Simulation summary

Y3Ga5O12 (Ia-3d) by HSE06 hybrid DFT -> calculated least direct gap 5.35 eV [lab value: band gap 6.6 eV (garnet, 298 K)]
Ba2ZrS4 (I4/mmm) by diffusion Monte Carlo on cohesion (with LDA's fixed nodes) -> cohesive energy by diffusion Monte Carlo 5.32 eV per atom
Fe₂Pt (1 1 8) (I4₁/amd, tetragonal) by r2SCAN meta-GGA -> surface energy 2.0 J/m²
Mg₂O₃V (101̄3) (P3̄m1, trigonal) by r²SCAN+U (remark: may be polar) -> surface energy 1.6 J/m²
Heusler AlCo₂V by PBEsol+DMFT at 600 K with a fixed double counting, paramagnetic -> paramagnet's gap by DMFT 0.0 eV, mass enhancement by DMFT 2.00, electronic heat capacity coefficient γ by DMFT, per formula unit 37.1 mJ/(mol K²), largest instantaneous local moment along one axis by DMFT 1.85 μB, paramagnet's largest lasting local moment along one axis by DMFT 0.60 μB
Co₃Fe₂Si (Cmmm, orthorhombic) by r2SCAN meta-GGA -> bulk modulus 209 GPa
Fe₃Ta₄ (101̄1) (P6/mmm, hexagonal) by r2SCAN meta-GGA -> work function 3.8 eV
RuSi₃Th (I4mm, tetragonal) by r2SCAN meta-GGA -> net magnetic moment 0.0 μB per atom
O₈RbTmW₂ (P3̄m1, trigonal) by HSE06 hybrid DFT (remark: 4f levels left out) -> calculated band gap 6.3 eV
CaO₆TeTi (P312, trigonal) by r2SCAN meta-GGA -> formation energy -2.4 eV per atom
thortveitite-type Mn₂O₇V₂, transition: either by HSE06 fit to orders -> mean-field ordering temperature by the fit to orders in HSE06 41 K, Curie-Weiss temperature by the fit to orders in HSE06 12 K, magnon bandwidth by the fit to orders in HSE06 7 meV
LiRbTe (P4/nmm, tetragonal) by r²SCAN+rVV10 -> volume 32 Å³ per atom
Br₃RbSr (Imma, orthorhombic) by r²SCAN+rVV10 -> density 3.54 g/cm³, energy above competing phases 45 meV/atom, cohesive energy 3.67 eV/atom
Co₃Ga₁₆Y₄ (P4/mmm, tetragonal) by r2SCAN meta-GGA -> formation energy -0.5 eV per atom
Cu₂MgSnTe₄ (I4̄2m, tetragonal) by r²SCAN+rVV10 -> calculated band gap 0.4 eV
Ba3Fe2Ga2Al2O12 (P21) by r²SCAN+U -> calculated least direct gap 3.59 eV
La₂O₆PdZn (P2₁/c, monoclinic) by r2SCAN meta-GGA -> density 7.27 g/cm³, energy above competing phases -58 meV/atom, cohesive energy 5.47 eV/atom
Br₂I₂Sn (C2/c, monoclinic) by the RPA on a reaction (on r²SCAN's orbitals) -> energy to give off solid I by the RPA 0.25 eV per I atom
GaP by the RPA on the bulk modulus (on r²SCAN's orbitals) -> bulk modulus by the RPA 91.2 GPa [lab value: bulk modulus 89.3 GPa]
CaFeLaNiO₆ (0 0 1) (Pc, monoclinic) by r2SCAN meta-GGA (remark: may be polar) -> surface energy 1.6 J/m²
AsMnNi₆ (Fm3̄m, cubic) by r2SCAN meta-GGA -> formation energy -0.1 eV per atom
Ba₂Cu₄O₈Y (Y124) by r2SCAN meta-GGA -> formation energy -1.9 eV per atom
Fe₁₆Ge₇Ta₆ (Fm3̄m, cubic) by r2SCAN meta-GGA -> density 10.71 g/cm³, energy above competing phases 106 meV/atom, cohesive energy 5.24 eV/atom, states at Fermi level 0.61 per eV per atom
As₂Cu₃KLi₂ (R3̄m, rhombohedral) by r2SCAN meta-GGA -> volume 20 Å³ per atom
B₆Mo₂V₃ (1 3 1) (Cmmm, orthorhombic) by r2SCAN meta-GGA -> work function 4.7 eV
Cd₂Hg₂Se₃Te (C2, monoclinic) by G0W0 with spin-orbit coupling -> calculated band gap 0.4 eV
BiHf₂NaO₆ (Pmn2₁, orthorhombic) by HSE06 hybrid DFT -> net magnetic moment 0.0 μB per atom
LiMgAlH6 (R3) by r2SCAN meta-GGA -> mean energy to give off all its H2 0.63 eV per molecule, mass that it can give off as H2 9.41 %
Ga₂SeTe₂ (Imm2, orthorhombic) by r²SCAN+rVV10 -> density 5.36 g/cm³, energy above competing phases 17 meV/atom, cohesive energy 3.23 eV/atom
MnCo3 (Fm-3m) by r2SCAN meta-GGA -> formation energy -0.1 eV per atom
rhombohedral BaO₃Ti (R3m, rhombohedral) by HSE06 hybrid DFT -> calculated least direct gap 4.33 eV [lab value: BaO3Ti (P4mm): smallest direct gap 3.05 eV (298 K, optical absorption)]
Au₅Tl (101̄0) (P6/mmm, hexagonal) by r2SCAN meta-GGA -> work function 4.2 eV